DFT results

antimony telluride, Te primary knock-on atom (PKA), tetradymite, 140-atom cell, T = 0 K, lattice relaxed with r2SCAN+rVV10, knock-on atom with 3 Sb neighbours, direction about 3° from pointing straight at one of them, 3° from pointing straight at a bonded neighbour, 53° to the c axis, 0.2 Å miss distance from the Sb atom 3.0 Å ahead, one MD trajectory, recoil energy 35.7 eV by r2SCAN molecular dynamics (remark: may depend on the cell's size, as an interstitial ended nearer an image of its vacancy; a replacement chain ran right across the periodic cell, so a large crystal's damage may differ) => number of surviving Sb vacancies 0.00, number of surviving Te vacancies 1, final count of defect atoms (interstitials + shifted atoms + antisites) 5, number of atoms that replaced another atom of the same element 1, final PKA displacement 1.0 Å